Relaxed structures from a DFT study of the gas-phase oxidative addition Pt(CH3)2(CO)2 + Si2H6 → Pt(SiH3)2(CH3)2(CO)2

They can include metastable forms and fragments. Learned potentials proposed many of the starting structures.

A free molecule (4 C, 12 H, 2 O, 1 Pt and 2 Si atoms, singlet), relaxed in ωB97X-D3(BJ):
21
pbc="F F F"
Pt -0.375 0.028 0.422
C -1.724 0.956 -0.988
H -2.597 1.381 -0.469
H -1.223 1.765 -1.537
H -2.107 0.238 -1.729
C 1.121 -0.91 1.668
H 0.684 -1.231 2.625
H 1.548 -1.792 1.172
H 1.951 -0.227 1.904
C -1.771 -1.33 0.941
O -2.521 -2.146 1.164
C -0.633 1.512 1.762
O -0.714 2.39 2.47
Si 0.183 -1.3 -1.453
H 1.312 -2.227 -1.184
H -0.996 -2.127 -1.836
H 0.534 -0.472 -2.638
Si 1.504 1.172 -0.444
H 2.079 2.046 0.618
H 1.165 2.039 -1.602
H 2.581 0.236 -0.865
